Task: estimate the DFT-PBE result for cubic Rb2NaCoH6 (Fm-3m, cubic).
Answer: ΔHf -0.18 eV atom⁻¹

Q: What does DFT-r2SCAN give for tetragonal Ba3Mn4Pb2Bi2 (I4/mmm, tetragonal)?
A: The density is 7.05 g/cm3, the E_hull (compound itself excluded from the hull) is 114 meV/atom, the energy of cohesion is 3.14 eV atom⁻¹ and the electronic DOS g(EF) is 0.03 per eV per atom.

Task: estimate the DFT-r2SCAN result for double perovskite Ca2MgWO6.
Answer: G 86.9 GPa and Young modulus 219 GPa

Q: What does DFT-r2SCAN give for rhombohedral Fe2Ni3Si (R-3m, rhombohedral)?
A: The atomic volume is 11.5 Å³/atom.

Q: What does DFT-HSE06 give for tetragonal HoOBr (P4/ncc, tetragonal) (remark: 4f levels left out)?
A: The calculated smallest direct band-gap energy Eg,dir is 5.77 eV.

Task: estimate the DFT-r2SCAN result for monoclinic CsNaAs2O6 (C2, monoclinic).
Answer: density 3.56 g/cm3, E_hull (compound itself excluded from the hull) 30 meV/atom and energy of cohesion 4.08 eV atom⁻¹

Q: What does r²SCAN+U give for monoclinic TlNiF5 (C2/c, monoclinic)?
A: The largest local moment is 1.72 μ_B, the magnetisation μ0M is 0.00 T and the E(lowest non-FM order) − E(FM) is -20 meV per magnetic atom.

Q: What does DFT-r2SCAN give for hexagonal LiScPb (P63/mmc, hexagonal)?
A: The density is 6.88 g/cm3, the energy of cohesion is 3.35 eV atom⁻¹ and the electronic DOS g(EF) is 0.283 per eV per atom.

Task: estimate the HSEsol result for half-Heusler LiMgSb.
Answer: calculated VBM–CBM gap 1.60 eV

Q: What does DFT-PBE give for rhombohedral Be3Ti5Ta2N9 (R3m, rhombohedral)?
A: The atomic volume is 9.2 Å³/atom.

Task: estimate the DFT-r2SCAN result for orthorhombic U5B2C5 (Cmmm, orthorhombic).
Answer: ΔHf -0.37 eV atom⁻¹

Q: What does DFT-r2SCAN give for BaRh2SbAs (I4mm)?
A: The net magnetization is 0.00 μB/atom.

Task: estimate the r²SCAN+rVV10 result for NaMnO2 (Cmcm).
Answer: ΔHf -1.99 eV atom⁻¹

Q: What does DFT-PBEsol give for orthorhombic ThMoB4 (Cmmm, orthorhombic)?
A: The net magnetization is 0.00 μB/atom.

Task: estimate the DFT-r2SCAN result for CsCaSb (P4/nmm).
Answer: density 3.74 g/cm3, E_hull (compound itself excluded from the hull) -132 meV/atom and energy of cohesion 2.80 eV atom⁻¹

Task: estimate the DFT-r2SCAN result for orthorhombic Rb2SrF4 (Cmce, orthorhombic).
Answer: ΔHf -3.40 eV atom⁻¹